First-principles data

- α-cristobalite SiO2(101) with 4.9 single silanols per nm², C atom (in C6H19AlHfN3O2; bonded to 3 H and N; one of 6 alike) of the adsorbed product of the step Al-O-H* + Hf(NMe2)4 → Al-O-Hf(NMe2)3* + HNMe2 (earlier: AlMe3 monomer binds at O-H and loses Me as CH4, then H2O replaces the grafted group's Me with OH, releasing CH4 (twice)), coverage 0.61 per nm²: PBEsol ΔSCF on r2SCAN+rVV10 geometries (remark: not checked against measurements; the product may have lower forms) C 1s XPS chemical shift vs. C bonded to 3 H and one N in gaseous tetrakis(dimethylamido)hafnium -0.13 eV